First-principles data

crystal; space group; system; functional; exothermicity of the O2 uptake reaction [eV per molecule]; first-step O2 uptake by mass [%]
Fe3Ga4; C2/m; species: O2; r2SCAN; 6.89; 10.8